Calculated properties

r2SCAN+rVV10 predicts that the band of the Si-O stretch of OH bonded to Si (mixed with the motion of the slab's own bonds; 4 modes per cell) at the reacting site before the step O-H* + SiMe3(OMe) → O-SiMe2(OMe)* + CH4 on amorphous SiO2 with a surface OH density of 4.1 nm⁻² (cell covering 1.5 square nanometres) (remark: such values missed their lab check in r2SCAN+rVV10; one small patch, and a learned potential made the glass) has a ν̃_harm of the band's lowest-wavenumber component of 947 cm^-1, a harmonic wave number of the uppermost mode in the band of 987 cm^-1, a harmonic IR band position for out-of-plane polarization of 978 cm^-1 and a harmonic wavenumber for an electric field parallel to the surface of 969 cm^-1.